clean GaN(10-10), reaction Ga(CH3)3(g) → Ga(CH3)2* + CH3* (dissociative adsorption; Ga(CH3)2 goes to the N atom and CH3 to the B atom) at two bonded surface atoms (bare B and bare N), 1.32 nm² cell; r2SCAN+rVV10; Bader charge of the reacting B atom at the transition state: 2.13 e; Bader charge of the reacting N atom at the transition state: -1.90 e; Bader charge of the reacting Ga atom at the transition state: 1.41 e; Bader charge of the reacting C atom at the transition state: -0.54 e